DFT results

SOGGA predicts that the (110) surface of Ag8Zn2Ga (C2/m) (7.8 Å film) has a density of states within about 0.2 eV of the Fermi level of 0.294 states/eV per atom.
r²SCAN+SOC predicts that Pb3Sn2SeTe4 (I4/mmm, no. 139) (remark: doubtful: it includes the strain energy of another functional's geometry) has a formation energy of -0.37 eV per atom.
r2SCAN predicts that the (11-20) face of V4N2PAs (P-6m2, no. 187) (6.0 Å film) has a density of states within about 0.2 eV of the Fermi level of 0.807 states/eV per atom.
PBEsol predicts that V3WO8 (Immm) has a density of states within about 0.4 eV of the Fermi level of 0.495 states/eV per atom, a spin polarisation near the Fermi level of 56.98 % and a largest spin moment on one atom of 1.410 μB.
PBEsol gives the (001) surface of CsC2N5 (C2/c) (15.0 Å film) a surface energy of 0.05 J/m².
r²SCAN+rVV10 gives the (10-10) surface of Sc3FeGa3Sn2 (P-62m) (6.0 Å film) a surface energy of 1.18 J/m².
HSE06 gives U2Pt2In (P4/mbm) (remark: not the ground state) a calculated band gap of 0.00 eV. In the lab, it shows a band gap of 0 eV (U3Si2 type, a metal, no gap).
SevenNet-0 (machine-learned potential) gives CuAgMnSiS4 (I-4, no. 82) a shear modulus (Hill average) of 16.39 GPa, a Young's modulus (Hill average) of 45.30 GPa, a highest zone-centre vibration of the computed cell of 441.4 cm⁻¹, an energy of mixing from Cu2MnSiS4 and Ag2MnSiS4 in the I-42m structure of 5.996 meV/atom, a Poisson's ratio (Hill average) of 0.382 and a longitudinal speed of sound in a polycrystal of 4.650 km/s.
r2SCAN gives Cu at the Fe position in Mn3FeP2 (Pm, no. 6) (1 in 4) (remark: doubtful) a substitution energy of 0.57 eV.
PBEsol+DMFT predicts that MoSTe (P-6m2, no. 187) has a largest lasting moment of a d shell in the paramagnet of 0.092 μB and a largest instantaneous moment of a d shell of 1.767 μB.
PBEsol gives K4CuAgSbBi (Cm) a longitudinal speed of sound in a polycrystal of 2.704 km/s, a transverse speed of sound in a polycrystal of 1.463 km/s and an elastic Debye temperature of 151.7 K.
HSE06 gives the (0001) face of La3Co3Sb (P63/m, no. 176) (6.4 Å film) a largest spin moment on one atom of 1.173 μB.